1. monoclinic LaBrI₂ (P2₁/m): DFT (PBEsol) formation energy from the elements -1.9 eV per atom
2. orthorhombic B₃AlNAs₂P (Amm2): r2SCAN meta-GGA formation energy from the elements -0.3 eV per atom